Simulation summary

rev-vdW-DF2 predicts that the band of the O-H stretch of weakly hydrogen-bonded OH bonded to Si (the lower in wavenumber of 2 such; one mode per cell) at the reacting site before the step Ge-O-H* + HfCl4 → Ge-O-HfCl3* + HCl (earlier: GeCl4 binds at O-H and loses Cl as HCl, then H2O replaces the grafted group's Cl with OH, releasing HCl (three times)) on OH-terminated α-cristobalite SiO2(101) with 4.9 single Si-OH groups per nm² (cell area 1.6 nm²) has a ⟨d⟩ of the stretching bonds of 0.981 Å.

DFT (PBEsol) gives interstitial C next to a vacancy of Au in Au (space group Fm-3m) (remark: not checked against measurements) a ΔE_f relative to the most stable C site of 0.29 eV.